Computed values

- Ta$_2$Rh$_6$B (tantalum rhodium boride) [Fm-3m]: r²SCAN CIELAB lightness 80, CIELAB a* (+ red, − green) -3, yellowness (b*) -4, CIELAB chroma C* 5
- YbAuAl [Pnma]: r²SCAN dip position in the reflection spectrum 510 nm, reflectivity at the dip 50 %
- C16H13BrO2 [Cc]: r²SCAN+rVV10 Br 4p electron count per atom (filled states) 5.0, normalized first moment of the occupied Br 4p projected density of states about the VBM -3.05 eV
- Fe-Co-Al compound FeCo$_2$Al$_3$ [P4/mmm]: r²SCAN average interband ε₂ between 800 and 2500 nm 28
- Pt$_6$AlGe (platinum aluminum germanide) [I-42m]: r²SCAN mean net atomic charge of Pt from Bader analysis -0.52 e, mean net atomic charge of Al from Bader analysis 2.19 e, mean net atomic charge of Ge from Bader analysis 0.93 e
- MnB$_2$F$_8$ [Pnma]: r²SCAN+U shifted to the HSE06 gap RI at 589 nm (along a) 1.39, index of refraction for b-polarized light (589 nm) 1.38, refractive index n$_c$ at 589 nm 1.38
- La-Mg-Bi compound La$_2$MgBi$_5$ [Cmmm]: r²SCAN+rVV10 formation energy per atom -0.66 eV atom⁻¹
- Ba-Au-Bi compound BaAuBi$_2$ [Cmcm]: r²SCAN+rVV10 Bi 6p electron count per atom (filled states) 3.8, occupied Bi 6p band centre relative to E$_F$ -2.69 eV